{"compound": "ordered Mg0.4Cd0.4Zn0.2Te", "space_group": "Cm, monoclinic", "method": "r²SCAN", "directional harmonic mean hole mass ⟨1/mh*⟩⁻¹ [m_e]": 0.356}
{"compound": "indium(II) sulfide", "space_group": "P6_3/mmc, hexagonal", "system": "at 2 GPa", "method": "GLLB-SC", "directional harmonic mean hole mass ⟨1/mh*⟩⁻¹ [m_e]": 0.352}